First-principles data

Compound	Space group	System	Method	Bader charge of one Al atom 1.6 Å from the defect center [e]	Bader charge of one Al atom 2.2 Å from the defect center [e]	q_Bader(Al) averaged over 2 atoms 2.3 Å from the defect center [e]	Bader charge of one Al atom 2.4 Å from the defect center [e]	Bader charge of one O atom 2.4 Å from the defect center [e]	Bader charge of one O atom 2.5 Å from the defect center [e]
α-Al2O3	R-3c, No. 167	defect pair of a N-on-O substitution and a C-on-O substitution, charge -1	r²SCAN	2.47	2.50	2.48	2.46	-1.67	-1.68